DFT results

gas-phase dissociation SnCl3(NHtBu) → SnCl2(NHtBu) + Cl
functional: r2SCAN-D4//ωB97X-D3(BJ)
remark: not checked against measurements
bond strength (BDE, 0 K): 3.42 eV

molecular N₂ at an interstitial site in a-In-Zn-O (In:Zn atomic ratio 2:1), mean over sites beside voids, Fermi level at the conduction band minimum, against N2 gas
functional: hybrid DFT (HSE06)
remark: a learned potential made the glass; not checked against measurements; without dispersion
formation energy in charge state 0: 1.53 eV

amorphous multicomponent oxide with In, Ga and Zn cations in a mole ratio of 1:1:4, Zn atom (bonded to 4 O at 1.89 to 2.01 Å), defect-free, quenched sample 1
functional: DFT (r2SCAN)
remark: such values missed their lab check; a learned potential made the glass
zinc-67 quadrupolar coupling C_Q: 12.7 MHz
asymmetry parameter of the nuclear quadrupole interaction: 0.10

bare TiSi₂(001) in the C54 phase, acetic acid adsorbed, 1.57 nm² cell
functional: transition-state theory on optB88-vdW//r2SCAN+rVV10
remark: not checked against measurements; includes a rearrangement of the surface; the slab has a lower form
Arrhenius activation energy of molecular desorption at 250 °C: 2.04 eV
base-10 logarithm of the rate constant for desorption of the intact molecule in s⁻¹ at 150 °C: -4.6
base-10 logarithm of the rate constant for desorption of the intact molecule in s⁻¹ at 250 °C: 0.1
base-10 logarithm of the rate constant for desorption of the intact molecule in s⁻¹ at 350 °C: 3.3
base-10 logarithm of the rate constant for desorption of the intact molecule in s⁻¹ at 450 °C: 5.5

a-InGaZnO₄ model prepared by cooling at 270 K/ps, O atom (bonded to 1 In, 1 Ga and 2 Zn at 1.84 to 2.16 Å), defect-free, quenched sample 5
functional: LAK on r2SCAN geometries
remark: such values missed their lab check; a learned potential made the glass
nuclear quadrupole coupling constant C_Q of ¹⁷O: -2.44 MHz

free-standing (100) slab of polar orthorhombic (Pca21) HfO₂ with 6 cation layers, polar axis c, at +1.5% biaxial strain, bare
functional: LDA on r2SCAN+rVV10 geometries
remark: not checked against measurements
energy of the bulk counterpart under the same strain above the strain-free bulk P21/c phase: 89.3 meV per cation

low-cristobalite SiO₂(101) (single-silanol coverage: 4.9 nm⁻²), band of the O-H stretch of weakly hydrogen-bonded OH bonded to Si (the higher in wavenumber of 2 such; one mode per cell) at the reacting site before the step Hf-O-H* + HfCl4 → Hf-O-HfCl3* + HCl (earlier: HfCl4 binds at O-H and loses Cl as HCl, then H2O replaces the grafted group's Cl with OH, releasing HCl (three times)), 1.6 nm² cell
functional: rev-vdW-DF2
remark: not checked against measurements
out-of-plane IR intensity per cell: 14 km/mol

reaction in which water breaks the Si-Cl bond of aqueous Si(OH)₃-Cl, 3 further explicit waters, in pure water, associative path
functional: ωB97M-V/SMD//B3LYP-D4
remark: this method missed its lab check; the change with temperature is unreliable
Δ‡G at 80 °C (greatest increase from the reactants or any preceding local minimum): 48.3 kJ/mol
log10 k (Eyring, per bond, k in s⁻¹, 80 °C, pure water): 5.7
Δ‡G at 160 °C (greatest increase from the reactants or any preceding local minimum): 61.7 kJ/mol
log10 k (Eyring, per bond, k in s⁻¹, 160 °C, pure water): 5.5

clean (010)-oriented NiSi surface (Pnma convention, b shorter than a and c), Cl atom (in Cl4Si2; bonded to Si, and to Ni of the surface) of reacted Si2Cl6 (split into Cl4Si2 (on Ni and Si) and 2 × Cl (on Si)), coverage 0.89 per nm²
functional: PBEsol ΔSCF on r2SCAN+rVV10 geometries
remark: not checked against measurements; the thin slab distorts; the surface is metastable, as it has a lower form; other products may be lower
Cl 2p3/2 binding energy shift relative to Cl bonded to Si in gas-phase Si₂Cl₆ (work function of the adsorbate-free surface added): -2.62 eV

Ta (Im-3m), Mg on Ta's site at the 1/2⟨111⟩ screw dislocation, Burgers vector 1/2⟨111⟩, line along ⟨111⟩, one defect per 8.5 Å of line
functional: RPBE on PBEsol geometries
remark: the same calculation in r2SCAN missed its lab check
defect–dislocation interaction energy, with attraction counted as positive: 0.14 eV

amorphous SiO2 on amorphous InGaZnO4, In atom (bonded to 4 O at 1.96 to 2.17 Å; 6.1 Å from the defect's centre; 0.3 Å into the amorphous SiO2 from the interface) at an O vacancy with added N (charge +4; spin moment 1 μB; 0.4 Å into the amorphous SiO2 from the interface) in a stack
functional: HSE06 ΔSCF
remark: atoms' shifts narrowly missed their lab check; one small model of the interface; the mean of any spin-split line; includes a wider rearrangement of the stack; atoms move off their sites; the passivant doesn't stay bonded at the defect
defect-induced shift in the In 3d binding energy of the same atom: 1.69 eV

B20 cobalt monosilicide, substitutional B impurity at the Si site (B_Si)
functional: DFT (PBEsol)
remark: not checked against measurements
hydrostatic strain-induced shift in formation energy at ΔV/V = -1.5%: -113 meV
hydrostatic strain-induced shift in formation energy at ΔV/V = +1.5%: 106 meV
E_f(ε) − E_f(0) for biaxial strain ε = -2% in the (001) plane: -215 meV
E_f(ε) − E_f(0) for biaxial strain ε = +2% in the (001) plane: 140 meV
ΔEf at -1% strain under uniaxial stress along [100]: -36 meV
ΔEf at +1% strain under uniaxial stress along [100]: 28 meV

gaseous fluorodimethylaluminium (AlMe2F), C atom (bonded to 3 H and Al; one of 2 alike), isolated molecule
functional: RPBE ΔSCF on r2SCAN+rVV10 geometries
remark: its lab check passed, but lacked some of these elements
C 1s core-electron binding energy (CEBE) relative to vacuum after calibration to a single measured line: 289.92 eV
C 1s binding energy shift relative to C bonded to 4 H in gas-phase CH₄: -0.92 eV

hexagonal gallium mononitride, substitutional Sb impurity at the Ga site (Sb_Ga), charge +2
functional: DFT (r2SCAN)
antimony–nitrogen distance for the 3 closest nitrogen neighbors: 1.99 Å
spring constant along the Sb–N axis for each of the 3 nearest N atoms: 15.3 eV/Å²
distance between Sb and its 4th closest N neighbour: 2.01 Å
bond-stretching force constant k between Sb and its 4th closest N atom: 14.3 eV/Å²

gaseous W(CO)2⁻, doublet, anion of: dicarbonyltungsten
functional: ωB97X-D3(BJ)
ZPVE: 0.426 eV
harmonic frequency of the softest vibrational mode: 110 cm⁻¹
highest harmonic frequency ω_max: 1932 cm⁻¹

wurtzite GaN with P on 4.17% of the anion sites, stress-free, Ga48P2N46 cell, single domain
functional: r2SCAN+rVV10
remark: this method missed its lab check
piezoelectric charge coefficient (d33): 2.6 pm/V
piezoelectric charge coefficient (d31): -1.3 pm/V
piezoelectric charge coefficient (d15): -3.0 pm/V
d33,f of a substrate-clamped film along the c axis: 1.95 pm/V

2H-tungsten(IV) selenide, H interstitial (Hᵢ)
functional: r2SCAN+rVV10
unpaired-spin count for q = +1: 0.0
unpaired-spin count for q = 0: 1
unpaired-spin count for q = -1: 0.0
H local moment for q = 0 (PAW sphere): 0.00 Bohr magnetons

gaseous GeF2(OH)⁺, singlet, cation of: difluoro(hydroxo)germanium
functional: ωB97X-D3(BJ)
ZPVE: 0.515 eV
harmonic frequency of the softest vibrational mode: 211 cm⁻¹
highest harmonic frequency ω_max: 3744 cm⁻¹

formation of trigonal bipyramidal [TiF₂(OH)₂(H₂O)] (singlet) from distorted octahedral [TiF₂(OH)₂(H₂O)₂] (singlet) in water, balanced by liquid water
functional: r2SCAN-D4/SMD//B3LYP-D4 with no outer waters
remark: not checked against measurements
standard Gibbs free energy change at 25 °C: 8.5 kJ/mol

NH₂* + O* → NH* + OH* step on the (321) surface of Mo
functional: harmonic transition-state theory on RPBE//rev-vdW-DF2
log10 k_fwd (s⁻¹ per site, unit coverages) at 200 °C: 0.4
log10 k_fwd (s⁻¹ per site, unit coverages) at 300 °C: 2.5
log10 k_fwd (s⁻¹ per site, unit coverages) at 400 °C: 4.0
log10 of the backward rate constant in site⁻¹ s⁻¹ at 300 °C and unit coverages: 5.4

wurtzite AlN with 50% Lu on the cation sublattice, stress-free, one quasi-random Al24Lu24N48 cell
functional: DFT (r2SCAN)
remark: the same calculation in r2SCAN+rVV10 missed its lab check
piezoelectric coupling coefficient kt^2: 24.5 %

free-standing α-Al₂O₃(11-20) slab (corundum, R-3c) with 10 cation layers, indexed on a 4.8 × 4.8 × 13.0 Å cell, bare
functional: r2SCAN+rVV10
remark: not checked against measurements; the k-mesh can miss a band edge
ionisation energy (mean of both faces): 7.27 eV
electron affinity E_vac − EC (avg. of both sides): 3.21 eV
calculated band gap Eg (counting any surface states): 4.1 eV

aqueous conversion of [NiCl(OH)(H2O)4] (octahedral, triplet) to [NiCl(OH)(H2O)3] (square pyramidal, triplet), balanced by liquid water
functional: PBE0-D3(BJ)/SMD//B3LYP-D4 with no outer waters
remark: not checked against measurements
standard Gibbs free energy change at 25 °C: 8.0 kJ/mol

gas-phase ion-pair formation e⁻ + HfCl3(OtBu) → HfCl2(OtBu)⁺ + Cl⁻ + e⁻
functional: ωB97M-V//ωB97X-D3(BJ)
remark: not checked against measurements
0 K thermochemical limit for the reaction: 8.66 eV